Simulation summary

compound  space group  system  theory  result  measured
tetragonal MgP2O6  I4122  -  GGA-PBE  atomic volume 29 Å3/atom  -
trigonal K4Fe4O7Cl2  P-3  -  GGA-PBE  theoretical density 2.65 g/cm^3; E_hull (compound itself excluded from the hull) 31 meV/atom; crystal binding energy relative to isolated atoms 4.35 eV/atom  -
tetragonal NaZnSb  P4/nmm  -  GGA-PBE  theoretical density 4.66 g/cm^3; E_hull (compound itself excluded from the hull) 7 meV/atom; crystal binding energy relative to isolated atoms 1.94 eV/atom; density of states at the Fermi level 0.13 per eV per atom  -
InIrS3  P21/c  -  r2SCAN meta-GGA  theoretical density 7.20 g/cm^3; E_hull (compound itself excluded from the hull) 78 meV/atom; crystal binding energy relative to isolated atoms 4.24 eV/atom  -
hexagonal BaSnWO6  P6322  -  r2SCAN meta-GGA  heat of formation -2.4 eV/atom  -
monoclinic NaAu3Se2  C2/m  -  r2SCAN meta-GGA  magnetization M 0.0 Bohr magnetons per atom  -
rhombohedral AgOsF6  R-3  -  r2SCAN meta-GGA  heat of formation -1.9 eV/atom  -
rhombohedral Sr2NiIrO6  R-3  -  r2SCAN meta-GGA  theoretical density 7.19 g/cm^3; E_hull (compound itself excluded from the hull) -42 meV/atom; crystal binding energy relative to isolated atoms 5.17 eV/atom  -
Fe2P-type Pt2Ge  -  without spin polarization  r2SCAN meta-GGA  theoretical density 16.55 g/cm^3; crystal binding energy relative to isolated atoms 5.44 eV/atom; density of states at the Fermi level 0.19 per eV per atom  -
tetragonal Cu2GaAlSe4  I-4  -  HSE06 hybrid DFT  calculated VBM–CBM gap 1.8 eV  CuAl0.5Ga0.5Se2 (alloy): band gap = 2.21 eV (single crystal, 10 K, from A exciton series, wavelength-modulated reflectivity)
triclinic Be3H4ClF  P1  -  HSE06 hybrid DFT  ion-clamped dielectric constant 2.41; frequency of the lowest-lying optic mode at the zone centre 67 cm^-1; ω_max(Γ) with LO–TO splitting 2107 cm^-1  -
monoclinic PtSeS  Pc  -  HSE06 hybrid DFT  calculated Eg^dir 2.23 eV  -
SrCaSi2N4  P-1  -  r2SCAN meta-GGA  magnetization M 0.0 Bohr magnetons per atom  -
rhombohedral Co2CrAsO6  R3  -  r2SCAN+U  theoretical density 5.69 g/cm^3  -
monoclinic LiTaOF4  C2/m  -  r2SCAN+rVV10  heat of formation -3.4 eV/atom  -
tetragonal SrN2  I4/mmm  -  r2SCAN+rVV10  theoretical density 4.21 g/cm^3; E_hull (compound itself excluded from the hull) -203 meV/atom; crystal binding energy relative to isolated atoms 4.58 eV/atom  -